- fluorine substituting for oxygen in amorphous gallium zinc oxide with Ga:Zn = 5:1, in place of an O atom that had three Ga nearest neighbors at 1.84, 1.88 and 1.90 Å: DD-PBE0 (remark: a learned potential made the glass; not checked against measurements; one site in one model) energy of the oxygen vacancy filling reaction with half a molecule of F2 (defect charge 0 unfilled and +1 filled, Fermi level at the conduction band minimum, negative if favoured) -3.51 eV, energy of the oxygen vacancy filling reaction with half a molecule of F2 (defect charge +2 unfilled and +1 filled, Fermi level at the conduction band minimum, negative if favoured) -6.17 eV